Simulation summary

Crystal; Space group; Method; Mean atomic volume [Å^3/atom]
Cs₃O₁₀Sr₂Ta₃; I4/mmm; r2SCAN+rVV10; 24.1
BBe₂FO₄Sr; P31c; DFT (r2SCAN); 8.8
OsRaSc₂; Cmcm; DFT (r2SCAN); 34.4
CuS₇Sc₃Si; R3̄; DFT (r2SCAN); 20.7